Simulation summary

r2SCAN+rVV10 predicts that a freestanding HfO2 membrane with (010) faces and 4 cation layers, derived from the centrosymmetric Pbcn polymorph (hkl relative to a 4.9 Å × 5.7 Å × 5.2 Å cell, unpassivated) (remark: not checked against measurements) has a layer-averaged bond length for cation layer 1 (layer 1 outermost, both faces averaged) of 2.037 Å and a layer-averaged bond length for cation layer 2 (layer 1 outermost, both faces averaged) of 2.080 Å. r2SCAN+rVV10 predicts that a free-standing (111) film of 3 cation layers cut from polar orthorhombic (Pca21) Hf0.5Zr0.5O2 (polar axis c, Hf and Zr in alternate planes, with 4 H2O taken up on each face and 1 × (H⁺ taken off on the positive face and H⁺ added on the negative face) per 45 Å² cell) (remark: not checked against measurements) has a mean bond length in cation plane 1 from the P+ surface of 2.147 Å, a mean bond length in cation plane 2 from the P+ surface of 2.138 Å and a mean bond length in cation plane 3 from the P+ surface of 2.140 Å.